Within rev-vdW-DF2, a parallel bilayer of BN sliding from Ab Bc to Ab Ca stacking (under a vertical pressure of 2 GPa, sites lettered from the bottom, anions in capitals) (remark: not checked against measurements) is found to have a maximum lateral force per unit area during interlayer sliding of 420 MPa. Within DFT-LDA, a bilayer of WSiGeN4 (N-Ge-N-W-N-Si-N from the bottom) on MoSi2N4 sliding from AbBcBbA BcCaCcB to AbBcBbA CaAbAaC stacking (stacking notation starts at the bottom, capitals mark anions, common in-plane lattice imposed on the layers) (remark: not checked against measurements) is found to have a peak interlayer shear stress (out of AbBcBbA BcCaCcB stacking) of 534 MPa. a bilayer of GaSe-type Ga2SSe (S-Ga-Ga-Se from the bottom) on ZrS2 sliding from AbC AbbA to AbC BccB stacking (stacking notation starts at the bottom, capitals mark anions, common in-plane lattice imposed on the layers) was studied in DFT-LDA (remark: not checked against measurements), where its peak interlayer shear stress (out of AbC AbbA stacking) equals 535 MPa. a bilayer of GaSe-type GaInS2 (S-Ga-In-S from the bottom) on HfSe2 sliding from AbC AccA to AbC BaaB stacking (stacking notation starts at the bottom, capitals mark anions, common in-plane lattice imposed on the layers) was studied in DFT-LDA (remark: not checked against measurements), where its max. interlayer shear stress leaving AbC AccA stacking equals 418 MPa. Within DFT-LDA, a bilayer of PtSSe (Se-Pt-S from the bottom) on GaS sliding from AbbA BcA to AbbA CaB stacking (stacking notation starts at the bottom, capitals mark anions, common in-plane lattice imposed on the layers) (remark: not checked against measurements) is found to have a peak interlayer shear stress (out of AbbA CaB stacking) of 446 MPa. Within r²SCAN+rVV10, a parallel bilayer of MoSi2N4 sliding from AbBcBbA BcCaCcB to AbBcBbA CaAbAaC stacking (at +2% biaxial strain, sites lettered from the bottom, anions in capitals) (remark: not checked against measurements) is found to have a maximum lateral force per unit area during interlayer sliding of 569 MPa, a monolayer C11^2D of 508.8 N/m and a monolayer C12^2D of 127.8 N/m. an antiparallel bilayer of CdCl2 on ZrSe2 sliding from AbC AcB to AbC BaC stacking (sites lettered from the bottom, anions in capitals, strained to a common lattice) was studied in DFT-LDA (remark: not checked against measurements), where its peak shear stress τ_max, sliding from the AbC AcB stacking equals 338 MPa.